DFT results

## beta-Si₃N₄ in P6₃/m, Ta substitutional on Si, in its lowest form at each charge
DD-r²SCAN results
remark: not checked against measurements
relaxation volume of the defect with charge 0: 10.5 Å3

## cubic diamond (C), substitutional Co, in its lowest form at each charge
HSE06 hybrid DFT results
charge-state +1 relaxation volume, Fermi level pinned to the valence band edge: 7.2 Å3
relaxation volume (charge state +1, electron reservoir at the CBM): 8.0 Å3
linear strain dependence of the formation energy under in-plane biaxial tension on (001), defect charge +1, Fermi level pinned at the valence band edge: -370 meV/%
∂E_form/∂ε for [110] uniaxial loading with free lateral relaxation, tensile strain positive, charge +1, Fermi energy at the VBM: -183 meV/%

## BN in F4̄3m, interstitial Cu, in the lowest form on its migration path
GGA-PBEsol results
remark: not checked against measurements
charge-state +1 relaxation volume, Fermi level pinned to the valence band edge: 16.3 Å3
relaxation volume (charge state +1, electron reservoir at the CBM): 16.7 Å3

## wurtzite GaN in P63mc, Au on Ga's site, in its lowest form at each charge
HSE06 hybrid DFT results
remark: not checked against measurements
relaxation volume of the defect with charge 0: 7.7 Å3
slope of the defect formation energy versus biaxial strain in the (001) plane (tensile positive) for charge state 0: -177 meV/%
rate of change of the formation energy with uniaxial-stress tensile strain along [100], q = 0, lowest value over orientations: -111 meV/%
dE_f/dε for uniaxial stress ∥ [100] (ε > 0 in tension, q = 0, max. over orientations): -35 meV/%